A 2D form of BSe was studied in HISS, where its electron affinity equals 2.26 eV. Within GGA-PBEsol, cadmium replacing gallium (CdGa) (site 4 of 6) in a sheet of Ga3S2Se (1 out of 18) is found to have an electron affinity of 5.60 eV. Within rev-vdW-DF2, the (11-20) surface of Li2TiN2 [P-3m1] (4.6 Å film) is found to have an electron affinity of 3.14 eV. The (100) surface of ordered Mg0.8Zn0.2Se [#119] (4.1 Å slab) was studied in HSE06, where its electron affinity equals 3.04 eV. Within r²SCAN, the (010) surface of ordered Mg0.5Zn0.5O [#26] (16.8 Å slab) is found to have an electron affinity of 3.06 eV. The (010) surface of Al2Cs2P2S [#12] (5.9 Å slab) was studied in r2SCAN+SOC, where its electron affinity equals 2.05 eV. Within r2SCAN+D3(BJ), a 2D form of InS [#166] (N = 4 layers) is found to have an electron affinity of 4.69 eV. Within HSEsol, a (10-10)-oriented slab of BrCs (~13 Å thick, outermost Cs replaced by Rb) is found to have an electron affinity of 0.92 eV.